Simulation summary

Calculations on the reaction SiH2Cl2(g) → SiH2Cl* + Cl* (dissociative adsorption) at the two atoms of one dimer (bare Si and bare Si) on otherwise hydrogen-terminated Si(001) 2x1 surface (2.36 nm² surface cell) with r2SCAN+rVV10 yield a d(Si–Si) at the TS (bond formed) of 3.01 Å, a d(Cl–Si) at the TS (bond formed) of 2.39 Å, a d(Si–Cl) at the TS (bond cleaved) of 2.17 Å and a lower bound on the size of the imaginary frequency along the reaction coordinate at the TS of 58 cm-1.